a fluorinated rutile SnO₂ (110) facet (initially 4.7 bridging and 4.7 terminal F/nm²) at a surface uptake of 0.8 HF/nm² (1.29 nm² slab cell) was studied in r2SCAN+rVV10 (remark: from a provisional projection; sensitive to the slab's thickness), where its mean F-H ICOHP (added F bonded to 1 H) equals -9.25 eV and its mean F-H bond order ICOBI (added F bonded to 1 H) equals 0.67.